crystal, symmetry, system, method, remark, result
cubic In2O3, -, "nearest-neighbor Ga_In–Mo_In pair, charge +2, spin 1/2, on the In site with 6 O at a mean 2.19 Å and the In site with 6 O at a mean 2.19 Å, about C1 symmetry, nucleus: O with 1 Mo at 1.94 Å and 3 In at 2.25 to 2.36 Å, 1.94 Å from the atom with the most spin", r2SCAN on HSE06 geometries, -, quadrupole coupling eQVzz/h of ¹⁷O 2.06 MHz; net spin on the atom (in its Voronoi cell) 0.048 electrons
rock-salt MgO, -, "nearest-neighbor N_O–Na_Mg pair, charge +3, spin 1/2, about C1 symmetry, nucleus: O with 5 Mg at 2.02 to 2.14 Å and 1 Na at 2.27 Å, 2.47 Å from the atom with the most spin", r2SCAN on HSE06 geometries, -, quadrupole coupling eQVzz/h of ¹⁷O 1.21 MHz; net spin on the atom (in its Voronoi cell) 0.085 electrons
ferroelectric orthorhombic HfO2, -, "nearest-neighbor La_Hf–Si_Hf pair, charge 0, spin 1/2, about C1 symmetry, nucleus: O with 3 Hf at 2.06 to 2.12 Å, 2.56 Å from the atom with the most spin", r2SCAN on HSE06 geometries, "a lower, rearranged state exists; the electron may be partly the host's own", quadrupole coupling eQVzz/h of ¹⁷O 1.39 MHz; net spin on the atom (in its Voronoi cell) 0.061 electrons
quartz (SiO2), #154, "nearest-neighbor Ga_Si–Ge_Si pair, charge +1, spin 1, about C1 symmetry, nucleus: O with 1 Si at 1.61 Å and 1 Ga at 1.74 Å, 2.82 Å from the atom with the most spin", r2SCAN on HSE06 geometries, -, quadrupole coupling eQVzz/h of ¹⁷O -4.69 MHz; net spin on the atom (in its Voronoi cell) 0.141 electrons
HfSiO4, I41/amd, "F on O's site next to Si on Hf's site, charge +2, spin 1/2, about C1 symmetry, nucleus: O with 1 Si at 1.64 Å and 2 Hf at 2.15 to 2.23 Å, 2.55 Å from the atom with the most spin", PBEsol on HSE06 geometries, "the sign means little, as η is near 1", quadrupole coupling eQVzz/h of ¹⁷O -1.78 MHz
cubic Y2O3, #206, "nearest-neighbor Al_Y–H_i pair, charge 0, spin 1/2, on the Y site with 6 O at a mean 2.28 Å, about C1 symmetry, nucleus: O with 4 Y at 2.27 to 2.28 Å and 1 H at 2.59 Å, 2.59 Å from the atom with the most spin", r2SCAN on HSE06 geometries, this charge is never the stable one, quadrupole coupling eQVzz/h of ¹⁷O -0.97 MHz; net spin on the atom (in its Voronoi cell) 0.040 electrons
zincite (ZnO), -, "nearest-neighbor Ag_Zn–H_i pair, charge +1, spin 1/2, about Cs symmetry, nucleus: O with 3 Zn at 1.94 to 2.01 Å and 1 Ag at 2.02 Å, 2.02 Å from the atom with the most spin, mean of 2 alike", r2SCAN on HSE06 geometries, sensitive to the k-mesh, quadrupole coupling eQVzz/h of ¹⁷O -2.38 MHz; net spin on the atom (in its Voronoi cell) 0.138 electrons
α-Al2O3, R-3c, "Mg on Al's site next to Zn on Al's site, charge +1, spin 3/2, about C1 symmetry, nucleus: O with 2 Al at 1.85 to 1.93 Å, 1 Mg at 1.95 Å and 1 Zn at 1.98 Å, 4.2 Å from the atom with the most spin", r2SCAN on HSE06 geometries, -, quadrupole coupling eQVzz/h of ¹⁷O -5.37 MHz; net spin on the atom (in its Voronoi cell) 0.301 electrons